Calculations on N on O's site in amorphous In-Ga oxide (In:Ga = 1:2) (at an O site originally bonded to Ga at 1.84 Å, In at 2.11 Å, In at 2.19 Å) with HSE06 (relaxed in HSE06) (remark: a learned potential made the glass; not checked against measurements, and a related check on crystals missed; one site in one model; includes a lasting rearrangement of the glass) yield an effective electron–electron correlation energy U of -0.33 eV.